Formula	Case	Theory	Remark	Log10 of the net rate per site in s⁻¹, ignoring competing reactions (150 °C)	Log10 of the net rate per site in s⁻¹, ignoring competing reactions (250 °C)	Log10 of the net rate per site in s⁻¹, ignoring competing reactions (350 °C)
clean TiN (100) facet	reaction [C4H10N]* + Mo(CO)6 → [C4H10N]Mo(CO)5* + CO at a full inhibitor layer of butylamine (bound by BuNH2 → C4H10N* + ½ H2; 5.6 per nm²), 1.78 nm² surface unit cell, gas-phase pressure of 10 Pa	transition-state theory on optB88-vdW//r²SCAN+rVV10	not checked against measurements; from a constrained structure, not a true saddle; its electronic state is in doubt; the final products' energy is unknown; with estimated vibrations	-44.8	-36.6	-31.0